DFT results

formula  symmetry  case  functional  result
InF  P4/nmm  -  r2SCAN+rVV10  average Bader charge of In 0.83 e; average Bader charge of F -0.83 e
Sc12Co5Sb  Immm  121Sb Mössbauer spectrum  DFT-r2SCAN  Sb isomer shift δ (vs. InSb) 1.87 mm/s; antimony nuclear quadrupole coupling e²Qq 1.85 mm/s; V$_{zz}$(Sb) -4.21 ×10²¹ V/m²; EFG asymmetry parameter η at the Sb site 0.68
HfCrSi  Pnma  -  DFT-r2SCAN  second-order elastic constant C$_{44}$ 120 GPa; second-order elastic constant C$_{55}$ 98.0 GPa; second-order elastic constant C$_{66}$ 136 GPa
CsDyMnCl$_6$  P312  -  r2SCAN+U+rVV10  electron effective mass m$_n$* (density of states) 7.5 m_e; effective DOS N$_c$ (T = 300 K) 5.1e+20 cm^-3; energy separation to the next conduction band of the same spin 0.01 eV; separation between the spin-up and spin-down conduction band minima 0.06 eV; hole effective mass 12 m_e; valence-band density-of-states effective mass 9.6 m_e
Rb$_2$TlMg$_2$Br$_7$  I4/mmm  -  r2SCAN+rVV10  electron effective mass m$_n$* (density of states) 0.59 m_e; effective DOS N$_c$ (T = 300 K) 1.1e+19 cm^-3; energy of the next conduction band above the lowest one 0.17 eV; hole effective mass 3.9 m_e; valence-band density-of-states effective mass 11 m_e; N$_v$ at 300 K 9.1e+20 cm^-3
CaInPuBr$_6$  P$\bar{3}$1c  -  DFT-HSE06  theoretical bandgap energy 2.6 eV
TiNb$_2$Zn$_6$  P6/mmm  -  DFT-r2SCAN  cell volume per atom 15 Å³ per atom
Bi$_2$Ta$_3$S$_6$  P6$_3$/mcm  -  DFT-r2SCAN  Ta quadrupolar coupling magnitude 825 MHz; highest pure quadrupole resonance frequency of tantalum 175 MHz
Ba$_3$Ru$_2$OsO$_9$  R$\bar{3}$m  -  DFT-r2SCAN  average Bader charge of Ba 1.63 e; average Bader charge of Ru 1.62 e; average Bader charge of Os 2.09 e; average Bader charge of O -1.14 e
Y$_3$SnN$_2$  P6$_3$/mmc  -  DFT-r2SCAN  bare Drude plasma energy 3.56 eV; smallest principal value of unscreened ħω_p 1.48 eV; energy of the lowest plasmon mode 7.77 eV; LSPR quality factor −ε′/ε″ (λ = 633 nm) 0.26; opaque-surface solar absorptance α$_{sol}$ 48 %; daylight transmittance of a 10 nm film 43 %
BaRhZn3  C2/m  -  DFT-r2SCAN  shortest Rh–Zn bond length 2.46 Å; nearest-neighbour Zn–Zn distance 2.54 Å; shortest Ba–Zn bond length 3.19 Å
DyFeGe$_2$  P2$_1$/m  -  DFT-r2SCAN  rigidity modulus 42.3 GPa; modulus of elasticity 111 GPa; Poisson's ratio ν 0.31; crystallographic density D$_x$ 8.33 g cm⁻³; hydrostatic bulk modulus 94.3 GPa; universal anisotropy index A^U 0.35
SrY$_2$O$_4$  Fd$\bar{3}$m  -  DFT-r2SCAN  band-gap shift per unit pressure 39.7 meV/GPa; theoretical slope of E$_g$ versus the natural logarithm of volume -4.62 eV; theoretical hydrostatic deformation potential of the lowest direct gap (dE/d ln V) -4.54 eV; hydrostatic bulk modulus 116 GPa
LiCdPuO$_5$  C2/c  -  r2SCAN+U  ΔE$_{hull}$ 115 meV/atom; crystallographic density D$_x$ 6.50 g cm⁻³
orthorhombic Rb2ZnTiS4  No. 70  -  r2SCAN+rVV10  ΔE$_f$ -1.4 eV/atom
V$_{12}$Co  R$\bar{3}$m  -  DFT-r2SCAN  total magnetic moment per atom 0.0 μB/atom
Nb$_5$RhIr$_4$  P4/mmm  -  DFT-r2SCAN  Nb 4d contribution to N(E$_F$) in states per eV per Nb atom 0.94; Rh 4d contribution to N(E$_F$) in states per eV per Rh atom 0.44; Ir 5d contribution to N(E$_F$) in states per eV per Ir atom 0.40
La$_2$TiZnSb$_2$O$_2$  P$\bar{4}$m2  -  DFT-r2SCAN  d ln μ/d ln V of the magnetic moment μ 1.84; hydrostatic bulk modulus 67.4 GPa
FeNi$_9$Cu$_2$  P4/mmm  -  DFT-r2SCAN  cell volume per atom 11 Å³ per atom
SrCaPd  Pnma  -  DFT-r2SCAN  shortest Ca–Pd bond length 3.02 Å; shortest Sr–Pd bond length 3.13 Å
SnC$_5$ONH$_4$SCl  P$\bar{1}$  -  DFT-HSE06  theoretical minimum direct band gap 3.42 eV; theoretical band gap with SOC 3.33 eV; theoretical smallest same-k valence-to-conduction gap with SOC 3.42 eV
La$_2$Cu$_4$Zn$_3$In  P$\bar{4}$m2  -  DFT-r2SCAN  bare plasma frequency ω$_{pl}$ 3.98 eV; Fermi velocity v$_F$ (rms) 4.33 ×10⁵ m/s; ρ$_{0λ}$ product 14.7 ×10⁻¹⁶ Ω m²; ω$_p$,min 3.29 eV; plasma frequency along the direction where it is highest 4.28 eV; figure of merit ρλ along the optimal transport axis 12.3 ×10⁻¹⁶ Ω m²
Ac$_2$HgO$_4$  C2/m  -  DFT-r2SCAN  average Bader volume of Hg 27.5 Å^3; average Bader volume of Ac 22.2 Å^3; average Bader volume of O 15.9 Å^3
CsPaTe2Cl  P21/m  -  r2SCAN+rVV10  electron effective mass m$_n$* (density of states) 12 m_e; effective DOS N$_c$ (T = 300 K) 1e+21 cm^-3; energy separation to the next conduction band of the same spin 0.07 eV; valence-band density-of-states effective mass 20 m_e; N$_v$ at 300 K 2.3e+21 cm^-3; energy separation to the next valence band of the same spin 0.05 eV